We ran ωB97X-D3(BJ) on the ScCl3 + Si2Cl6 → Sc(SiCl3)Cl2 + SiCl4 silylation transition state in the gas phase (singlet-state reaction) and found that its r_Sc–Cl (breaking bond) is 2.86 Å, its Mayer bond index of the breaking Sc···Cl bond is 0.25, its breaking Si–Si bond length is 2.85 Å, its Mayer bond index of the cleaving Si–Si bond is 0.36, its r(Sc–Si) for the bond being formed is 2.74 Å and its Mayer bond order of the forming Sc-Si bond is 0.43.